crystal  system  functional  remark  W 4f7/2 core-level binding energy relative to EF (calibrated against one experimental peak) [eV]  ΔBE(W 4f7/2) vs. the substrate peak [eV]
pristine W(110)  surface W atom (bonded to 10 W, and to Si of the adsorbate; level with the adsorbate-free surface's top heavy atom) beside the adsorbed product of the step SiCl4 → SiCl3* + Cl*, 0.88 nm⁻² coverage  PBEsol ΔSCF on r2SCAN+rVV10 geometries  its lab check passed, but had no case like this; the product may have lower forms  30.91  -0.48